{"formula": "tetragonal lithium strontium bismuth oxide LiSr2BiO", "sg": "P4/mmm, tetragonal", "xc": "SevenNet-0+D3(BJ) (machine-learned potential)", "wavenumber of the lowest-lying optical phonon at the Brillouin zone centre (negative if imaginary) [cm-1]": -45.81}
{"formula": "monoclinic sulphur dioxide", "sg": "P2_1, monoclinic", "case": "pressure: 3 GPa", "xc": "r²SCAN+D3(BJ)", "wavenumber of the lowest-lying optical phonon at the Brillouin zone centre (negative if imaginary) [cm-1]": 78.45}
{"formula": "tetragonal lanthanum zirconium silicide LaZrSi", "sg": "P4/nmm, tetragonal", "xc": "PET-OMAD-S (machine-learned potential)", "wavenumber of the lowest-lying optical phonon at the Brillouin zone centre (negative if imaginary) [cm-1]": 88.25}
{"formula": "rhombohedral strontium silver phosphide SrAg4P2", "sg": "R-3m, rhombohedral", "xc": "HISS", "wavenumber of the lowest-lying optical phonon at the Brillouin zone centre (negative if imaginary) [cm-1]": 44.98}
{"formula": "trigonal magnesium lanthanum copper phosphide MgLaCu2P2", "sg": "P-3m1, trigonal", "xc": "r2SCAN meta-GGA", "wavenumber of the lowest-lying optical phonon at the Brillouin zone centre (negative if imaginary) [cm-1]": 101.3}
{"formula": "B1 zinc oxide", "case": "uniaxially strained by -0.5% along [001]", "xc": "HSE06 hybrid DFT", "wavenumber of the lowest-lying optical phonon at the Brillouin zone centre (negative if imaginary) [cm-1]": 228.1}
{"formula": "orthorhombic BaYPd2Al4 intermetallic", "sg": "Amm2, orthorhombic", "xc": "PET-OMAD-S (machine-learned potential)", "wavenumber of the lowest-lying optical phonon at the Brillouin zone centre (negative if imaginary) [cm-1]": 76.50}
{"formula": "tetragonal YScRuAg intermetallic", "sg": "P4mm, tetragonal", "xc": "PET-MAD-S 1.6 (machine-learned potential)", "wavenumber of the lowest-lying optical phonon at the Brillouin zone centre (negative if imaginary) [cm-1]": 93.16}
{"formula": "orthorhombic strontium peroxide", "sg": "Immm, orthorhombic", "case": "lattice parameters set to CaO2 values", "xc": "DFT (PBEsol)", "wavenumber of the lowest-lying optical phonon at the Brillouin zone centre (negative if imaginary) [cm-1]": 233.7}
{"formula": "tetragonal V3Mn2Fe intermetallic", "sg": "P4/mmm, tetragonal", "xc": "r2SCAN meta-GGA", "remark": "doubtful", "wavenumber of the lowest-lying optical phonon at the Brillouin zone centre (negative if imaginary) [cm-1]": 132.4}
{"formula": "orthorhombic BaAgZn2Ga intermetallic", "sg": "Imm2, orthorhombic", "case": "pressure: 1 GPa", "xc": "PET-OMAD-S (machine-learned potential)", "wavenumber of the lowest-lying optical phonon at the Brillouin zone centre (negative if imaginary) [cm-1]": 45.92}
{"formula": "tetragonal strontium calcium selenide SrCaSe6", "sg": "P-4, tetragonal", "case": "lattice parameters set to SrCaS6 values", "xc": "r2SCAN meta-GGA", "wavenumber of the lowest-lying optical phonon at the Brillouin zone centre (negative if imaginary) [cm-1]": 76.08, "ε∞ (isotropic average)": 10.41, "polarization-averaged long-wavelength refractive index": 3.226}
{"formula": "rhombohedral Cu2TeI6", "sg": "R-3, rhombohedral", "xc": "r²SCAN+D3(BJ)", "wavenumber of the lowest-lying optical phonon at the Brillouin zone centre (negative if imaginary) [cm-1]": 35.05}
{"formula": "InAl2As3", "sg": "Imm2", "case": "-3.6% biaxial strain in the (001) plane", "xc": "DFT (PBEsol)", "wavenumber of the lowest-lying optical phonon at the Brillouin zone centre (negative if imaginary) [cm-1]": 56.14, "directionally averaged lattice thermal conductivity κL at 300 K [W/m·K]": 17.69, "isotropic average of the lattice thermal conductivity tensor at 300 K in the absence of isotopic disorder [W/m·K]": 17.71}
{"formula": "tetragonal strontium rhodium cobalt phosphide SrRhCoP2", "sg": "I-4m2, tetragonal", "xc": "r2SCAN meta-GGA", "wavenumber of the lowest-lying optical phonon at the Brillouin zone centre (negative if imaginary) [cm-1]": 103.5}
{"formula": "tetragonal TaW5Rh2 intermetallic", "sg": "P-4m2, tetragonal", "xc": "MACE-MPA-0 (machine-learned potential)", "wavenumber of the lowest-lying optical phonon at the Brillouin zone centre (negative if imaginary) [cm-1]": 56.16}